DFT results

With HSE06, we obtain for a neutral vacancy on the Se sublattice (next to 2 Cd, 1 Mg and 1 Zn) in ZnCdMgSe3 (space group Cm, No. 8) (supercell size: 36 atoms, reference: pure elements) (remark: doubtful: it includes the strain energy of another functional's geometry) a formation energy of 3.15 eV. With PBEsol+D3(BJ), we obtain for S substituting for O (3-fold site) in LiAlSi2O6 (space group C222) (1 in 18) a calculated widest band gap in the vicinity of the Fermi level of 4.384 eV and a calculated HOMO-LUMO gap of 4.384 eV. With HSE06, we obtain for the (101) Al3Co2Fe surface (space group P4/mmm, No. 123) (film 5.4 angstroms in thickness) a net spin moment of 0.83 Bohr magnetons per atom. Calculations on a neutral Pd vacancy (site 2 of 3) in Sr2CaPd4In3 (space group P-4m2) (30-atom cell) with r2SCAN yield an electronic DOS in a window of about ±0.4 eV centered on the Fermi energy of 0.525 states/eV per atom. With optB88-vdW, we obtain for Al4Ga2PN5 (space group C2) (remark: doubtful: it includes the strain energy of another functional's geometry) a ΔE_mix vs. Immm Al2GaP3 and Immm Al2GaN3 of 212.7 meV/atom. Calculations on a sheet of TaGeTe4 (space group Cmc2_1, No. 36) (2-layer stack) with LDA yield an E_vac − E_F of 4.70 eV. Calculations on the (101) surface of TaNb4Si3 (space group I4/mcm) (9.0 Å film) with HSEsol yield an electronic DOS in a window of about ±0.2 eV centered on the Fermi energy of 0.398 states/eV per atom. Calculations on PbBrI (space group Pnma) with PBEsol yield a formation enthalpy of -0.93 eV atom⁻¹. Calculations on a Hf-for-Ti substitution in CoIrTiSc (space group F-43m, No. 216) (1/8 substitution) with PBEsol yield an electronic DOS in a window of about ±0.4 eV centered on the Fermi energy of 0.669 states/eV per atom, a spin polarization near the Fermi level of 17.98 %, a net spin magnetic moment per cell of 7.479 μB and a maximum local spin moment of 1.022 μB. Calculations on Be6Hg2MgZn3Te12 (space group Cm) with MACE-MPA-0 (machine-learned potential) yield a ΔE_mix vs. P3m1 Be3HgZn2Te6 and P3m1 Be3HgMg2Te6 of 2.392 meV/atom. With HSE06, we obtain for CoCs2S2F (space group P-3m1, No. 164) a calculated E_gap of 2.18 eV. Calculations on Sn2Si3C4Ge (space group Imm2, No. 44) with PBEsol yield a formation enthalpy of 0.35 eV atom⁻¹. With PET-OMat-S (machine-learned potential), we obtain for a neutral vacancy on the Zn sublattice in Zn2Cu2La (space group I4/mmm, No. 139) (supercell size: 25 atoms, reference: pure elements) a formation energy of 1.11 eV. Calculations on the (100) ordered Cd0.5Zn0.5S surface (space group Pmn2_1, No. 31) (film 7.9 angstroms in thickness) with HSE06 yield an IP of 6.79 eV. Calculations on the (100) surface of NiZrGeAs (space group P4/nmm) (5.6 Å film) with HSE06 yield an electronic DOS in a window of about ±0.2 eV centered on the Fermi energy of 0.659 states/eV per atom. With vdW-DF3-opt1, we obtain for Ru substituting for Al (site 1 of 3) in TiAl2 (space group Cmmm) (1 in 24) an electronic DOS in a window of about ±0.4 eV centered on the Fermi energy of 0.560 states/eV per atom.